Calculated properties

We ran scalar-relativistic PBE0 on a system of two uncharged Rh atoms in free space (lowest-energy state found, zero impact parameter, as a function of c.m. collision energy) (remark: not checked against measurements) and found that its internuclear separation at closest approach for E = 1000 eV is 0.692 Å and its internuclear separation at closest approach for E = 3000 eV is 0.4943 Å. We ran scalar-relativistic MP2 on an isolated pair of neutral Lu and Pt atoms (lowest electronic state found, head-on collision, by centre-of-mass energy) (remark: not checked against measurements) and found that its internuclear separation at closest approach for E = 300 eV is 0.983 Å. We ran scalar-relativistic ωB97M-V on an isolated pair of neutral Se and Pb atoms (lowest electronic state found, head-on collision, by centre-of-mass energy) (remark: not checked against measurements; lacks spin-orbit coupling, which matters here) and found that its internuclear separation at closest approach for E = 1 eV is 1.875 Å, its internuclear separation at closest approach for E = 3 eV is 1.813 Å, its internuclear separation at closest approach for E = 10 eV is 1.669 Å, its internuclear separation at closest approach for E = 30 eV is 1.465 Å and its internuclear separation at closest approach for E = 100 eV is 1.194 Å. We ran scalar-relativistic ωB97M-V on a single gas-phase pair of neutral Se and Os atoms (lowest-energy state found, zero impact parameter, as a function of c.m. collision energy) (remark: not checked against measurements) and found that its internuclear separation at closest approach for E = 300 eV is 0.916 Å, its internuclear separation at closest approach for E = 1000 eV is 0.679 Å and its internuclear separation at closest approach for E = 3000 eV is 0.503 Å. When a single gas-phase pair of neutral C and Bi atoms (lowest-energy state found, zero impact parameter, as a function of c.m. collision energy) is calculated with scalar-relativistic r2SCAN (remark: not checked against measurements; lacks spin-orbit coupling, which matters here), the internuclear separation at closest approach for E = 1 eV is 1.561 Å, the internuclear separation at closest approach for E = 3 eV is 1.499 Å, the internuclear separation at closest approach for E = 10 eV is 1.363 Å, the internuclear separation at closest approach for E = 30 eV is 1.171 Å and the internuclear separation at closest approach for E = 100 eV is 0.914 Å. We ran scalar-relativistic LDA on a single gas-phase pair of neutral Sr and Tl atoms (lowest-energy state found, zero impact parameter, as a function of c.m. collision energy) (remark: not checked against measurements; lacks spin-orbit coupling, which matters here) and found that its internuclear separation at closest approach for E = 1 eV is 2.388 Å, its internuclear separation at closest approach for E = 3 eV is 2.175 Å, its internuclear separation at closest approach for E = 10 eV is 1.868 Å, its internuclear separation at closest approach for E = 30 eV is 1.563 Å and its internuclear separation at closest approach for E = 100 eV is 1.240 Å. We ran scalar-relativistic LDA on an isolated pair of neutral Ge and Cd atoms (lowest electronic state found, head-on collision, by centre-of-mass energy) (remark: not checked against measurements) and found that its internuclear separation at closest approach for E = 1 eV is 1.947 Å, its internuclear separation at closest approach for E = 3 eV is 1.821 Å, its internuclear separation at closest approach for E = 10 eV is 1.608 Å, its internuclear separation at closest approach for E = 30 eV is 1.374 Å, its internuclear separation at closest approach for E = 100 eV is 1.114 Å and its internuclear separation at closest approach for E = 300 eV is 0.883 Å. We ran scalar-relativistic Hartree-Fock on an isolated pair of neutral Be and K atoms (lowest electronic state found, head-on collision, by centre-of-mass energy) (remark: not checked against measurements) and found that its internuclear separation at closest approach for E = 1000 eV is 0.2768 Å and its internuclear separation at closest approach for E = 3000 eV is 0.152 Å. We ran scalar-relativistic CCSD(T) on an isolated pair of neutral F and Br atoms (lowest electronic state found, head-on collision, by centre-of-mass energy) (remark: not checked against measurements) and found that its internuclear separation at closest approach for E = 1 eV is 1.393 Å, its internuclear separation at closest approach for E = 3 eV is 1.333 Å, its internuclear separation at closest approach for E = 10 eV is 1.210 Å, its internuclear separation at closest approach for E = 30 eV is 1.050 Å, its internuclear separation at closest approach for E = 100 eV is 0.846 Å and its internuclear separation at closest approach for E = 300 eV is 0.644 Å. We ran scalar-relativistic MP2 on a single gas-phase pair of neutral Ti and Te atoms (lowest-energy state found, zero impact parameter, as a function of c.m. collision energy) (remark: not checked against measurements) and found that its internuclear separation at closest approach for E = 3000 eV is 0.4255 Å. We ran scalar-relativistic PBE0 on a single gas-phase pair of neutral Zr and In atoms (lowest-energy state found, zero impact parameter, as a function of c.m. collision energy) (remark: not checked against measurements) and found that its internuclear separation at closest approach for E = 1 eV is 2.168 Å, its internuclear separation at closest approach for E = 3 eV is 2.033 Å, its internuclear separation at closest approach for E = 10 eV is 1.784 Å, its internuclear separation at closest approach for E = 30 eV is 1.510 Å, its internuclear separation at closest approach for E = 100 eV is 1.197 Å and its internuclear separation at closest approach for E = 300 eV is 0.935 Å. When a single gas-phase pair of neutral C and Ir atoms (lowest-energy state found, zero impact parameter, as a function of c.m. collision energy) is calculated with scalar-relativistic PBE0 (remark: not checked against measurements), the internuclear separation at closest approach for E = 300 eV is 0.646 Å, the internuclear separation at closest approach for E = 1000 eV is 0.445 Å and the internuclear separation at closest approach for E = 3000 eV is 0.2967 Å. When an isolated pair of neutral Ga and W atoms (lowest electronic state found, head-on collision, by centre-of-mass energy) is calculated with scalar-relativistic ωB97M-V (remark: not checked against measurements), the internuclear separation at closest approach for E = 300 eV is 0.882 Å, the internuclear separation at closest approach for E = 1000 eV is 0.660 Å and the internuclear separation at closest approach for E = 3000 eV is 0.4851 Å. We ran scalar-relativistic r2SCAN on a single gas-phase pair of neutral Sn and Bi atoms (lowest-energy state found, zero impact parameter, as a function of c.m. collision energy) (remark: not checked against measurements; lacks spin-orbit coupling, which matters here) and found that its internuclear separation at closest approach for E = 1 eV is 2.099 Å, its internuclear separation at closest approach for E = 3 eV is 2.003 Å, its internuclear separation at closest approach for E = 10 eV is 1.813 Å, its internuclear separation at closest approach for E = 30 eV is 1.578 Å and its internuclear separation at closest approach for E = 100 eV is 1.295 Å. When a single gas-phase pair of neutral F and Kr atoms (lowest-energy state found, zero impact parameter, as a function of c.m. collision energy) is calculated with scalar-relativistic PBE0 (remark: not checked against measurements), the internuclear separation at closest approach for E = 1000 eV is 0.4352 Å and the internuclear separation at closest approach for E = 3000 eV is 0.284 Å. When an isolated pair of neutral Ne and Kr atoms (lowest electronic state found, head-on collision, by centre-of-mass energy) is calculated with scalar-relativistic PBE0 (remark: the same calculation in r2SCAN missed its lab check on noble gases' repulsion below 80 eV), the internuclear separation at closest approach for E = 1 eV is 2.207 Å, the internuclear separation at closest approach for E = 3 eV is 1.910 Å, the internuclear separation at closest approach for E = 10 eV is 1.564 Å, the internuclear separation at closest approach for E = 30 eV is 1.216 Å, the internuclear separation at closest approach for E = 100 eV is 0.897 Å and the internuclear separation at closest approach for E = 300 eV is 0.676 Å. We ran scalar-relativistic Hartree-Fock on an isolated pair of neutral He and As atoms (lowest electronic state found, head-on collision, by centre-of-mass energy) (remark: not checked against measurements) and found that its internuclear separation at closest approach for E = 1 eV is 2.063 Å, its internuclear separation at closest approach for E = 3 eV is 1.631 Å, its internuclear separation at closest approach for E = 10 eV is 1.094 Å, its internuclear separation at closest approach for E = 30 eV is 0.837 Å, its internuclear separation at closest approach for E = 100 eV is 0.594 Å and its internuclear separation at closest approach for E = 300 eV is 0.3889 Å. When a single gas-phase pair of neutral Be and Kr atoms (lowest-energy state found, zero impact parameter, as a function of c.m. collision energy) is calculated with scalar-relativistic Hartree-Fock (remark: not checked against measurements), the internuclear separation at closest approach for E = 1000 eV is 0.3345 Å and the internuclear separation at closest approach for E = 3000 eV is 0.1958 Å. When a single gas-phase pair of neutral Be and Tc atoms (lowest-energy state found, zero impact parameter, as a function of c.m. collision energy) is calculated with scalar-relativistic MP2 (remark: not checked against measurements), the internuclear separation at closest approach for E = 1 eV is 1.628 Å, the internuclear separation at closest approach for E = 3 eV is 1.455 Å, the internuclear separation at closest approach for E = 10 eV is 1.229 Å, the internuclear separation at closest approach for E = 30 eV is 1.000 Å, the internuclear separation at closest approach for E = 100 eV is 0.758 Å and the internuclear separation at closest approach for E = 300 eV is 0.543 Å. When a single gas-phase pair of neutral Br and Hf atoms (lowest-energy state found, zero impact parameter, as a function of c.m. collision energy) is calculated with scalar-relativistic CCSD(T) (remark: not checked against measurements; lacks spin-orbit coupling, which matters here), the internuclear separation at closest approach for E = 10 eV is 1.655 Å, the internuclear separation at closest approach for E = 30 eV is 1.444 Å and the internuclear separation at closest approach for E = 100 eV is 1.164 Å. When a single gas-phase pair of neutral Sc and Ag atoms (lowest-energy state found, zero impact parameter, as a function of c.m. collision energy) is calculated with scalar-relativistic Hartree-Fock (remark: not checked against measurements), the internuclear separation at closest approach for E = 1 eV is 2.234 Å, the internuclear separation at closest approach for E = 3 eV is 1.991 Å, the internuclear separation at closest approach for E = 10 eV is 1.658 Å, the internuclear separation at closest approach for E = 30 eV is 1.363 Å, the internuclear separation at closest approach for E = 100 eV is 1.059 Å and the internuclear separation at closest approach for E = 300 eV is 0.817 Å. When an isolated pair of neutral Ne and Sc atoms (lowest electronic state found, head-on collision, by centre-of-mass energy) is calculated with scalar-relativistic r2SCAN (remark: not checked against measurements), the internuclear separation at closest approach for E = 1000 eV is 0.3943 Å and the internuclear separation at closest approach for E = 3000 eV is 0.2409 Å. When an isolated pair of neutral Ca and Ba atoms (lowest electronic state found, head-on collision, by centre-of-mass energy) is calculated with scalar-relativistic PBE0 (remark: not checked against measurements), the internuclear separation at closest approach for E = 1 eV is 2.701 Å, the internuclear separation at closest approach for E = 3 eV is 2.272 Å, the internuclear separation at closest approach for E = 10 eV is 1.877 Å, the internuclear separation at closest approach for E = 30 eV is 1.534 Å, the internuclear separation at closest approach for E = 100 eV is 1.170 Å and the internuclear separation at closest approach for E = 300 eV is 0.878 Å. We ran scalar-relativistic LDA on a single gas-phase pair of neutral H and W atoms (lowest-energy state found, zero impact parameter, as a function of c.m. collision energy) (remark: not checked against measurements) and found that its internuclear separation at closest approach for E = 300 eV is 0.3685 Å, its internuclear separation at closest approach for E = 1000 eV is 0.2223 Å and its internuclear separation at closest approach for E = 3000 eV is 0.1287 Å. When a single gas-phase pair of neutral Na and Sn atoms (lowest-energy state found, zero impact parameter, as a function of c.m. collision energy) is calculated with scalar-relativistic r2SCAN (remark: not checked against measurements), the internuclear separation at closest approach for E = 1 eV is 2.045 Å, the internuclear separation at closest approach for E = 3 eV is 1.861 Å, the internuclear separation at closest approach for E = 10 eV is 1.559 Å, the internuclear separation at closest approach for E = 30 eV is 1.270 Å, the internuclear separation at closest approach for E = 100 eV is 0.994 Å and the internuclear separation at closest approach for E = 300 eV is 0.749 Å. When a single gas-phase pair of neutral P and Zr atoms (lowest-energy state found, zero impact parameter, as a function of c.m. collision energy) is calculated with scalar-relativistic CCSD(T) (remark: not checked against measurements), the internuclear separation at closest approach for E = 1000 eV is 0.525 Å and the internuclear separation at closest approach for E = 3000 eV is 0.3519 Å. We ran scalar-relativistic Hartree-Fock on a single gas-phase pair of neutral Be and Xe atoms (lowest-energy state found, zero impact parameter, as a function of c.m. collision energy) (remark: not checked against measurements) and found that its internuclear separation at closest approach for E = 1000 eV is 0.383 Å and its internuclear separation at closest approach for E = 3000 eV is 0.2371 Å. When a single gas-phase pair of neutral Ar and As atoms (lowest-energy state found, zero impact parameter, as a function of c.m. collision energy) is calculated with scalar-relativistic MP2 (remark: not checked against measurements), the internuclear separation at closest approach for E = 1 eV is 2.525 Å, the internuclear separation at closest approach for E = 3 eV is 2.075 Å, the internuclear separation at closest approach for E = 10 eV is 1.616 Å, the internuclear separation at closest approach for E = 30 eV is 1.323 Å, the internuclear separation at closest approach for E = 100 eV is 1.023 Å and the internuclear separation at closest approach for E = 300 eV is 0.751 Å. When a single gas-phase pair of neutral Ne and Cu atoms (lowest-energy state found, zero impact parameter, as a function of c.m. collision energy) is calculated with scalar-relativistic ωB97M-V (remark: not checked against measurements), the internuclear separation at closest approach for E = 1000 eV is 0.4126 Å and the internuclear separation at closest approach for E = 3000 eV is 0.270 Å. When an isolated pair of neutral F and S atoms (lowest electronic state found, head-on collision, by centre-of-mass energy) is calculated with scalar-relativistic PBE0 (remark: not checked against measurements), the internuclear separation at closest approach for E = 1000 eV is 0.3429 Å and the internuclear separation at closest approach for E = 3000 eV is 0.2102 Å. We ran scalar-relativistic Hartree-Fock on a single gas-phase pair of neutral Ni and W atoms (lowest-energy state found, zero impact parameter, as a function of c.m. collision energy) (remark: not checked against measurements) and found that its internuclear separation at closest approach for E = 300 eV is 0.853 Å, its internuclear separation at closest approach for E = 1000 eV is 0.646 Å and its internuclear separation at closest approach for E = 3000 eV is 0.4713 Å. We ran scalar-relativistic PBE0 on a single gas-phase pair of neutral Nb and Pd atoms (lowest-energy state found, zero impact parameter, as a function of c.m. collision energy) (remark: not checked against measurements) and found that its internuclear separation at closest approach for E = 1000 eV is 0.684 Å and its internuclear separation at closest approach for E = 3000 eV is 0.4842 Å.